Simulation summary

Calculations on Rb3SbO3Se (space group R3c) with r2SCAN+rVV10 yield a shortest Sb–O distance of 1.89 angstrom, a shortest Sb–Se distance of 2.48 angstrom and a shortest Rb–O distance of 2.73 angstrom.
Calculations on Au9PtPd2 (space group P4/mmm) with DFT-r2SCAN yield a N(E_F) of 0.33 per eV per atom.
With r2SCAN+rVV10, we obtain for ZnFeSb6 (space group C2/m) a mean Bader charge on iron atoms of -0.03 e, a mean Bader charge on zinc atoms of 0.23 e and a mean Bader charge on antimony atoms of -0.03 e.
Calculations on GaRb4Cl5 (space group I4) with DFT-HSE06 yield a theoretical band gap of 4.8 eV.
Calculations on PbAc2Br8 (space group C2/m) with r2SCAN+rVV10 shifted to the HSE06 gap yield an optical absorption edge at 1 μm⁻¹ (direct transitions only) of 4.16 eV, a theoretical onset energy in excess of the band gap E_g of 0.20 eV, an optical absorption edge at 10 μm⁻¹ (direct transitions only) of 4.69 eV, an α at 589 nm (direct transitions only) of 0.00 per μm and an ideal solar cell efficiency for a 0.5 μm thick absorber with direct absorption only of 0.0 %.
With r2SCAN+rVV10, we obtain for CdCu2I3Br (space group Cm) a hole eff. mass (9° from [101]) of 0.90 mₑ, an effective hole mass parallel to b of 1.8 mₑ and a hole effective mass at 26° from the c axis of 2.4 mₑ.
With DFT-r2SCAN, we obtain for SrLaAu2 (space group Amm2) a N(E_F) of 0.66 per eV per atom.
Calculations on WTaHf (space group Imma) with DFT-r2SCAN yield a magnitude of C_Q(Ta) of 582 MHz, a highest Ta NQR frequency of 123 MHz, a tungsten electric field gradient (V_zz) of 5.76 ×10²¹ V/m² and a η_Q(W) of 0.50.